Calculated properties

When zincblende zinc sulfide (biaxial ε∥ = -3.6%, (001) plane) is calculated with PBEsol, the calculated E_gap is 2.09 eV. In experiments on unstrained ZnS (zincblende, F-43m), the band gap is 3.54 eV (300 K, direct).